First-principles data

When Sr4SiGeO8 (Cmmm, No. 65) is calculated with r2SCAN (remark: doubtful), the directionally averaged hole effective mass (harmonic mean) is 1.427 m₀. We ran rev-vdW-DF2 on C32H30O8S2 (P-1, No. 2) (at 1.5 GPa) and found that its directionally averaged hole effective mass (harmonic mean) is 5.660 m₀. We ran revTPSS on BaPbZr2O6 (Amm2) and found that its directionally averaged hole effective mass (harmonic mean) is 0.803 m₀. When orthorhombic AgCNS (Pnnm) (+1% biaxial strain in the (001) plane) is calculated with r2SCAN, the directionally averaged hole effective mass (harmonic mean) is 0.907 m₀, the E_strained − E_unstrained is 0.288 meV per atom and the average in-plane normal stress (+ tensile, − compressive) is 0.363 GPa. When CsCl-type CsBr (-1.6% biaxial strain in the (110) plane) is calculated with vdW-DF2 (remark: doubtful), the directionally averaged hole effective mass (harmonic mean) is 1.354 m₀. We ran LDA on CH3N3O2S (P-1, No. 2) (remark: doubtful) and found that its directionally averaged hole effective mass (harmonic mean) is 4.340 m₀. When Sr2CaHf3O9 (strontium calcium hafnium oxide) (Pm, No. 6) is calculated with vdW-DF3-opt2 (remark: doubtful), the directionally averaged hole effective mass (harmonic mean) is 2.696 m₀. When Cd3Pb3S2Se4 (P3m1, No. 156) is calculated with r2SCAN, the directionally averaged hole effective mass (harmonic mean) is 1.006 m₀. When alpha-cristobalite GeO2 (P41212) is calculated with LDA, the directionally averaged hole effective mass (harmonic mean) is 2.373 m₀. We ran WC on ordered Mg0.5Cd0.5Te (P-4m2, No. 115) and found that its directionally averaged hole effective mass (harmonic mean) is 0.302 m₀, its arithmetic mean of the Voigt and Reuss shear moduli is 12.02 GPa, its E_VRH is 32.78 GPa, its C11 is 59.90 GPa and its C12 is 25.69 GPa. We ran mTASK on TeSe3O (P1, No. 1) and found that its directionally averaged hole effective mass (harmonic mean) is 0.826 m₀. When Ag3P11 (Cm) (at 3 GPa) is calculated with PBEsol, the directionally averaged hole effective mass (harmonic mean) is 0.316 m₀. When C14H14I6Sn (Cc, No. 9) (at 3 GPa) is calculated with r2SCAN (remark: doubtful), the directionally averaged hole effective mass (harmonic mean) is 0.970 m₀. When ilmenite-type ZnGeO3 (+1.5% shear strain between [1-100] and [0001]) is calculated with PBEsol (remark: doubtful), the directionally averaged hole effective mass (harmonic mean) is 2.155 m₀. We ran PBEsol on MgGeO3 (P4mm, No. 99) (on the lattice of MgTiO3) and found that its directionally averaged hole effective mass (harmonic mean) is 1.559 m₀. We ran optPBE-vdW on LuAlH6 (lutetium aluminum hydride) (R-3m, No. 166) (at 8 GPa) (remark: doubtful) and found that its directionally averaged hole effective mass (harmonic mean) is 0.449 m₀. We ran r2SCAN on KAsHf2O6 (Amm2) (remark: doubtful) and found that its directionally averaged hole effective mass (harmonic mean) is 1.890 m₀. We ran LDA on face-centered cubic Ar (remark: doubtful) and found that its directionally averaged hole effective mass (harmonic mean) is 1.825 m₀. We ran PBEsol on Na4BaAs2 (sodium barium arsenide) (R-3m, No. 166) and found that its directionally averaged hole effective mass (harmonic mean) is 0.595 m₀. When Y2OS2 (P4/nmm) (on the lattice of Bi2OS2) is calculated with TASK (remark: doubtful), the directionally averaged hole effective mass (harmonic mean) is 1.215 m₀. When LaScO3 (P2/c) (on the lattice of LaLuO3) is calculated with HISS (remark: doubtful), the directionally averaged hole effective mass (harmonic mean) is 1.406 m₀. We ran LAK on ordered Zr0.75Ti0.25Se2 (P-43m, No. 215) (remark: doubtful) and found that its directionally averaged hole effective mass (harmonic mean) is 0.600 m₀. When TlPbSbBr6 (P312, No. 149) is calculated with r2SCAN, the directionally averaged hole effective mass (harmonic mean) is 0.654 m₀. We ran LAK on Mn4Si7 (manganese silicide) (P-4c2, No. 116) (+1.6% uniaxial strain along [001], other dimensions held) (remark: doubtful) and found that its directionally averaged hole effective mass (harmonic mean) is 2.552 m₀. We ran AM05 on double perovskite Sr2AlNbO6 (-1.5% biaxial strain in the (001) plane) (remark: doubtful) and found that its directionally averaged hole effective mass (harmonic mean) is 1.141 m₀. When AgTaO3 (silver tantalum oxide) (C2/m, No. 12) is calculated with r2SCAN, the directionally averaged hole effective mass (harmonic mean) is 1.374 m₀. We ran PBEsol on GeTiO3 (Amm2) and found that its directionally averaged hole effective mass (harmonic mean) is 0.659 m₀. We ran LDA on C6H10F6N2Si (P2/c, No. 13) (at 2 GPa) and found that its directionally averaged hole effective mass (harmonic mean) is 3.509 m₀. When K3In2Br5 (I4/mmm) is calculated with MS0, the directionally averaged hole effective mass (harmonic mean) is 0.449 m₀. We ran SOGGA on La3In3Se2S4 (P1, No. 1) and found that its directionally averaged hole effective mass (harmonic mean) is 0.427 m₀. We ran r2SCAN on Rb3SiH7 (P4/mbm, No. 127) (on the lattice of K3SiH7) and found that its directionally averaged hole effective mass (harmonic mean) is 0.840 m₀. We ran r2SCAN on C28H14O6 (P21/c, No. 14) and found that its directionally averaged hole effective mass (harmonic mean) is 2.820 m₀.